Computed values

| Crystal | Symmetry | Case | Theory | (S²σ/τ)_max at T = 300 K subject to abs(S) ≥ 100 μV/K [×10¹⁰ W/(m K² s)] |
|---|---|---|---|---|
| hexagonal InAl$_{3}$Te$_{4}$ | P6$_{3}$mc | conduction-band electrons | HSE06 with spin–orbit coupling | 14 |